Task: estimate the DFT-r2SCAN result for an O atom (bonded to 2 In and 2 Zn; 3.98 Å from the defect) at an O vacancy holding one H (charge -1; as H on metal; the missing O was bonded to 3 In and 1 Ga; nearest metals Ga at 2.0 Å, In at 2.2 Å, In at 2.3 Å, In at 2.7 Å and In at 3.0 Å) in InGaZnO4 in a low-density amorphous state at 5.53 g/cm³ (remark: not checked against measurements; a learned potential made the glass; metals trap two of the electrons, and in HSE06 such forms are almost never as stable as charge +1; without the cell's charged background, about 0.2 eV higher per unit of positive charge; with the core hole its sign may differ).
Answer: O 1s binding energy shift without final-state effects, relative to the O average in the defect-free film -0.26 eV and defect-induced initial-state shift in the O 1s binding energy of the same atom 0.20 eV